First-principles data

| crystal | symmetry | system | method | remark | result |
|---|---|---|---|---|---|
| α-quartz SiO2 | P3221 | As on Si's site next to P on Si's site | DFT-HSE06 | the host may rearrange around As_Si–P_Si(0) | E$_{bind}$ (energy released on pairing) for E$_{F}$ at midgap 0.95 eV; E$_{bind}$ (energy released on pairing) for neutral pair from neutral constituents 4.01 eV |
| diamond cubic Si | Fd-3m | S on Si's site next to interstitial C | DFT-HSE06 | S_Si–C_i(0) can rearrange into a lower defect; S_Si–C_i(0) has rearranged away from the named sites; S_Si–C_i can rearrange into a lower defect | E$_{bind}$ (energy released on pairing) for E$_{F}$ at midgap 2.41 eV; E$_{bind}$ (energy released on pairing) for E$_{F}$ at the CBM 2.62 eV; E$_{bind}$ (energy released on pairing) for neutral pair from neutral constituents 2.75 eV |
| rhombohedral LaAlO$_{3}$ | - | N$_{\mathrm{O}}$–Sr$_{\mathrm{La}}$ complex | PBE0 | - | E$_{bind}$ (energy released on pairing) for N$_{\mathrm{O}}^{4+}$ + Sr$_{\mathrm{La}}^{-}$ ⇌ (N$_{\mathrm{O}}$–Sr$_{\mathrm{La}}$)$^{3+}$ 0.69 eV; E$_{bind}$ (energy released on pairing) for N$_{\mathrm{O}}^{3+}$ + Sr$_{\mathrm{La}}^{-}$ ⇌ (N$_{\mathrm{O}}$–Sr$_{\mathrm{La}}$)$^{2+}$ 0.51 eV; E$_{bind}$ (energy released on pairing) for N$_{\mathrm{O}}^{0}$ + Sr$_{\mathrm{La}}^{-}$ ⇌ (N$_{\mathrm{O}}$–Sr$_{\mathrm{La}}$)$^{-}$ 0.01 eV; E$_{bind}$ (energy released on pairing) for N$_{\mathrm{O}}^{-}$ + Sr$_{\mathrm{La}}^{-}$ ⇌ (N$_{\mathrm{O}}$–Sr$_{\mathrm{La}}$)$^{2-}$ -0.22 eV |
| baddeleyite (ZrO$_{2}$) | - | Ge$_{\mathrm{Zr}}$–La$_{\mathrm{Zr}}$ complex | DFT-HSE06 | the host may rearrange around La_Zr(+2) | E$_{bind}$ (energy released on pairing) for Fermi level at the host's own trapped hole's level 0.51 eV |
| zircon-type HfSiO$_{4}$ | - | B$_{\mathrm{Si}}$–La$_{\mathrm{Hf}}$ complex | DFT-HSE06 | the host may rearrange around B_Si–La_Hf(+1) | E$_{bind}$ (energy released on pairing) for B$_{\mathrm{Si}}^{+}$ + La$_{\mathrm{Hf}}^{0}$ ⇌ (B$_{\mathrm{Si}}$–La$_{\mathrm{Hf}}$)$^{+}$ 1.28 eV |
| hexagonal BN | - | Al$_{\mathrm{B}}$–V$_{\mathrm{B}}$ complex | DFT-r2SCAN | v_B can rearrange into a lower defect | E$_{bind}$ (energy released on pairing) for Al$_{\mathrm{B}}^{0}$ + V$_{\mathrm{B}}^{-}$ ⇌ (Al$_{\mathrm{B}}$–V$_{\mathrm{B}}$)$^{-}$ 1.37 eV |
| o-HfO$_{2}$ | Pca2$_{1}$ | Sr$_{\mathrm{Hf}}$–Ti$_{\mathrm{Hf}}$ complex | PBE0 | the host may rearrange around Sr_Hf–Ti_Hf(0) | E$_{bind}$ (energy released on pairing) for Sr$_{\mathrm{Hf}}^{0}$ + Ti$_{\mathrm{Hf}}^{0}$ ⇌ (Sr$_{\mathrm{Hf}}$–Ti$_{\mathrm{Hf}}$)$^{0}$ 0.74 eV |
| B3 AlAs | - | Si$_{\mathrm{Al}}$–Te$_{\mathrm{As}}$ complex | DFT-r2SCAN | - | E$_{bind}$ (energy released on pairing) for Si$_{\mathrm{Al}}^{+}$ + Te$_{\mathrm{As}}^{+}$ ⇌ (Si$_{\mathrm{Al}}$–Te$_{\mathrm{As}}$)$^{2+}$ -0.55 eV |
| monoclinic Ga$_{2}$O$_{3}$ | - | Li$_{\mathrm{Ga}}$–S$_{\mathrm{O}}$ complex | DFT-HSE06 | Li_Ga–S_O(+6) may not be converged; S_O(+4) may not be converged; the host may rearrange around S_O(+4) | E$_{bind}$ (energy released on pairing) for Li$_{\mathrm{Ga}}^{+}$ + S$_{\mathrm{O}}^{4+}$ + h⁺ ⇌ (Li$_{\mathrm{Ga}}$–S$_{\mathrm{O}}$)$^{6+}$ 6.09 eV |
| bixbyite In$_{2}$O$_{3}$ | - | Ti$_{\mathrm{In}}$–O$_{\mathrm{i}}$ complex | PBE0 | - | E$_{bind}$ (energy released on pairing) for Ti$_{\mathrm{In}}^{+}$ + O$_{\mathrm{i}}^{+}$ ⇌ (Ti$_{\mathrm{In}}$–O$_{\mathrm{i}}$)$^{2+}$ 0.24 eV; E$_{bind}$ (energy released on pairing) for Ti$_{\mathrm{In}}^{+}$ + O$_{\mathrm{i}}^{0}$ ⇌ (Ti$_{\mathrm{In}}$–O$_{\mathrm{i}}$)$^{+}$ 0.75 eV; E$_{bind}$ (energy released on pairing) for Ti$_{\mathrm{In}}^{+}$ + O$_{\mathrm{i}}^{2-}$ ⇌ (Ti$_{\mathrm{In}}$–O$_{\mathrm{i}}$)$^{-}$ 1.32 eV |
| α-Al$_{2}$O$_{3}$ | - | F$_{\mathrm{O}}$–Ge$_{\mathrm{Al}}$ complex | DFT-HSE06 | some electrons of F_O–Ge_Al(-4) may be the host's own; some electrons of Ge_Al(-3) may be the host's own | E$_{bind}$ (energy released on pairing) for F$_{\mathrm{O}}^{-}$ + Ge$_{\mathrm{Al}}^{3-}$ ⇌ (F$_{\mathrm{O}}$–Ge$_{\mathrm{Al}}$)$^{4-}$ 2.51 eV |
| alpha-quartz GeO$_{2}$ | P3$_{1}$21 | F$_{\mathrm{O}}$–Si$_{\mathrm{Ge}}$ complex | PBE0 | F_O–Si_Ge(-1) has rearranged away from the named sites | E$_{bind}$ (energy released on pairing) for F$_{\mathrm{O}}^{-}$ + Si$_{\mathrm{Ge}}^{0}$ ⇌ (F$_{\mathrm{O}}$–Si$_{\mathrm{Ge}}$)$^{-}$ -0.34 eV |